| Compound | Space group | System | Theory | Remark | Result |
|---|---|---|---|---|---|
| beta-Ga₂O₃ | C2/m | Bi on the Ga site, 4i Wyckoff site, 6 O neighbours, mean distance 2.00 Å | HSE | - | shortest Bi–O bond length, q = +2 2.05 Å; displacement of Bi from the lattice site in charge state +2 0.01 Å; shortest Bi–O bond length, q = +1 2.14 Å; displacement of Bi from the lattice site in charge state +1 0.10 Å; shortest Bi–O bond length, q = 0 2.22 Å; displacement of Bi from the lattice site in charge state 0 0.17 Å |
| ordered Hf₀.₅Zr₀.₅O₂ | Cmmm | Bi on the Zr site | r²SCAN | - | shortest Bi–O bond length, q = +1 2.11 Å; displacement of Bi from the lattice site in charge state +1 0.00 Å |
| cubic Y₂O₃ | - | Bi on the Y site, site 8a, first coordination shell 6 × O, average site–O distance 2.28 Å | HSE | - | shortest Bi–O bond length, q = +2 2.11 Å; displacement of Bi from the lattice site in charge state +2 0.00 Å; shortest Bi–O bond length, q = 0 2.36 Å; displacement of Bi from the lattice site in charge state 0 0.00 Å; shortest Bi–O bond length, q = -2 2.33 Å; displacement of Bi from the lattice site in charge state -2 0.75 Å |
| A-La₂O₃ | - | Bi on the La site | r²SCAN | this charge state isn't settled | shortest Bi–O bond length, q = +2 2.13 Å; displacement of Bi from the lattice site in charge state +2 0.24 Å |